First-principles data

Compound & Case & Method & Remark & Shortest nonbonded distance from adsorbate C to surface H [Å] \\
\hline
thiophene adsorbed on amorphous Al2O3 with 7.2 OH per nm² & adsorbed without dissociation, 0.90/nm² & r²SCAN+rVV10 & one small patch, and a learned potential made the glass; the surface is metastable, as it has a lower form; a bond of the surface opens & 2.23 \\